compound; symmetry; system; functional; remark; ΔHf [eV atom⁻¹]; experiment
intermetallic Nb4Ru5Co; C2/m; -; r2SCAN; -; -0.23; -
YSc3Pd8Cu4; Immm; -; PBEsol; -; -0.66; -
LaZrSbO6; P312; -; PBEsol; -; -2.73; -
NbWTe4; Cm; sheet, 1 layer; vdW-DF2; doubtful: it includes the strain energy of another functional's geometry; 0.11; -
copper indium aluminum sulfide Cu2InAlS4; I-42m; -; PET-MAD-S 1.6 (machine-learned potential); -; -0.83; -
Ti8Si2CN3; Cm; -; LDA; -; -1.42; -
Co2Pt2Ni3; R-3m; -; PET-OMat-S (machine-learned potential); -; 0.02; -
In3Au2SbP4; Cm; -; r2SCAN; -; 0.05; -
ordered Hg0.5Zn0.5S; Pmc21; -; r2SCAN; -; -0.60; -
Zn2SiO4; I-42d; -; WC; doubtful: it includes the strain energy of another functional's geometry; -2.06; Zn2SiO4 (R-3): formation enthalpy -1636.7 kJ/mol, or -2.4233 eV/atom (298 K)
HfTiGe2O8; Imm2; -; PBEsol; -; -2.46; -
CaMgSb; I4/mmm; -; HSE06; doubtful: it includes the strain energy of another functional's geometry; -0.83; -